- Li₂ReBr₆ [R-3, #148]: r2SCAN+rVV10 calculated energy band gap 1.77 eV
- Pb₂MgReO₆ [Fm-3m, #225]: r²SCAN ρ_calc 9.54 g cm⁻³, energy of cohesion 5.00 eV atom⁻¹, DOS at EF 0.32 per eV per atom